[r²SCAN] Mn-Fe compound MnFe8 in #148, (11-26)-oriented surface: WF = 4.1 eV
[linear response in r²SCAN] barium niobium oxide BaNb5O8 in #83: λ_ep (r2SCAN, with any SOC correction) = 0.38
[r²SCAN] Sc-Ni-In compound Sc4Ni2In5 in #10, (10-1)-oriented surface, ISPIN = 1: WF = 4.5 eV
[HSE06] Sc2(SO4)3 in #167: computed E_g (direct) = 6.60 eV, density ρ = 2.48 g cm⁻³, energy above the convex hull of competing phases = -353 meV per atom; vs observed: Sc2(SO4)3 (R-3): density = 2.579 g/cm³
[Meep, on r²SCAN+rVV10] gold tin selenide AuSn3Se2 in #164: extinction ratio of the wire grid at 193 nm = 10.4 dB, optical transmission through the wire-grid polarizer (WGP) at 193 nm = 24 %
[r²SCAN] MgTi3 in P63/mmc: bulk modulus B_0 = 76 GPa
[r²SCAN] stannite Cu2ZnGeS4 in #121: lattice thermal conductivity along the a axis at 300 K from the Boltzmann transport equation with r2SCAN = 9.76 W/(m·K), r2SCAN lattice thermal conductivity κ_L in the b direction at 300 K from the phonon Boltzmann equation = 9.76 W/(m·K), lattice contribution to the c-axis thermal conductivity at 300 K from Boltzmann transport theory at the r2SCAN level = 8.49 W/(m·K), phonon mean-free-path at a normalised accumulated thermal conductivity of 0.5 at 300 K (Peierls–Boltzmann equation, r²SCAN) = 171.0 nm, lattice contribution to the thermal conductivity at 300 K (directional average, single isotope per element, r2SCAN + BTE) = 9.44 W/(m·K), four-phonon scattering fraction for heat-carrying modes at 300 K from the Boltzmann transport equation with r2SCAN = 13.7 %
[r²SCAN] SmTh3N4 in Pm-3m: ΔE_f = -1.7 eV atom⁻¹
[Eliashberg theory (on r²SCAN's linear response, with PBEsol's spin-orbit correction)] Sr2Au3As in Fmmm: Sommerfeld constant from r2SCAN with any spin-orbit coupling correction included = 6.91 mJ/(mol K²), anisotropic Eliashberg T_c (r2SCAN, with any spin-orbit correction) = 0.5 K, electron-phonon mass enhancement parameter λ = 0.46, T_c (iso. Eliashberg, r2SCAN, incl. any SOC correction) = 0.4 K, r2SCAN London penetration depth λ_L in the clean limit, including any SOC correction = 82 nm, clean-limit coherence length (r2SCAN, with any SOC correction) = 1142 nm
[r²SCAN] HfNb2C2 in R-3m: computed bandgap = 0.0 eV
[r²SCAN] yttrium hafnium nitride YHf2N3 in #164: shear modulus G = 170 GPa, modulus of elasticity = 412 GPa
[HSE06, on the structure from r²SCAN+U, of the electrons alone, at long wavelengths] magnesium cobalt niobium oxide Mg2CoNb2O8 in #15: refractive index n (HSE06) = 2.035, Δn (HSE06) = 0.079
[HSE06] Ag2CdSiTe4 in #82, carriers: electrons: HSE06 minimum same-k energy spacing from the lowest conduction band to the next near the conduction band minimum (up to 5 eV) = 1.02 eV
[r²SCANh, of the electrons alone, at long wavelengths] CaGeN2 in #122: linear birefringence = 0.066, index of refraction = 2.225
[strained cells' levels (r²SCAN, without spin-orbit coupling)] LiInS2 in Pna21: electron deformation potential = 1.8 eV
[Boltzmann equation in r²SCAN+U] Ni4TiGeO8 in #216 (remark: without scattering by spins): ratio of κ_ph along the most conductive direction to that along the least conductive (300 K, Boltzmann equation, r²SCAN+U) = 1.00, lattice thermal conductivity along the least conductive direction at 300 K (BTE, r2SCAN+U) = 26.38 W/(m·K), average lattice thermal conductivity at 300 K from the Boltzmann transport equation with r2SCAN+U = 26.38 W/(m·K)
[r²SCANh] ScRhTe in F-43m: computed bandgap = 1.2 eV
[r²SCAN+rVV10] hexagonal HoInO3 (remark: 4f moments left out): magnetization M = 0.0 μB/atom
[HSE06] MgSn2O3 in Cmcm: computed bandgap = 1.5 eV
[r²SCAN] Zr-Zn compound Zr5Zn4 in #193: bulk modulus B_0 = 103 GPa
[r²SCAN+rVV10] MoP2 in Cmc21, (061) surface: surface formation energy = 2.0 J/m²
[derived from AMSET without the carriers' screening of phonons (r²SCAN's bands fitted to HSE06's, with spin-orbit coupling), and from the phonons' Boltzmann equation (r²SCAN)] SrZnPF in #129: peak p-type ZT at 600 K with the lattice thermal conductivity scaled from 300 K = 0.283
[anisotropic Eliashberg theory in r²SCAN] calcium palladium silicide CaPdSi in #14: anisotropic Eliashberg T_c (r2SCAN, with any spin-orbit correction) = 1.4 K
[r²SCAN] Pb2UO2(PO4)2 in #2: lattice thermal conductivity along the most conductive direction at 300 K (BTE, r2SCAN) = 1.29 W/(m·K)
[r²SCAN] strontium yttrium sulfide SrY2S4 in #62: ΔE_f = -2.5 eV atom⁻¹
[HSEsol] magnesium tin phosphide MgSnP2 in #122: magnetization M = 0.0 μB/atom
[r²SCAN+rVV10] Bi2GeO5 in #36: computed E_g (direct) = 3.14 eV; vs observed: Bi2GeO5 (orthorhombic, Cmc21): optical gap = 3.35 eV (powder, nanostructure, from absorption edge near 370 nm, nanosheet microflowers, UV-vis diffuse reflectance)
[r²SCAN+U] normal spinel CoGa2O4: density ρ = 5.98 g cm⁻³, energy above the convex hull of competing phases = -50 meV per atom
[r²SCAN] V-Pt-Al compound VPtAl in #194, (0001)-oriented surface: WF = 4.0 eV
[r²SCAN] V2P in Pnma, (210) surface: surface formation energy = 1.9 J/m²
[vdW-DF3-opt2] PbSnTeSe in #160: cell volume per atom = 31 Å³ per atom
[r²SCAN+U] BaCuO2(O2) in #2: phonon mean free path at 50% cumulative lattice thermal conductivity at 300 K (BTE, r2SCAN+U) = 23.7 nm, Γ_4ph/Γ_total of heat-carrying phonons at 300 K (r2SCAN+U, BTE) = 11.3 %